Computed values

initially bare Cu(110), after adsorbing 11.2 S per nm², 0.72 nm² cell by r2SCAN+rVV10 (remark: a rebuilt layer, which a real surface needn't reach) -> number of broken back bonds per cell 22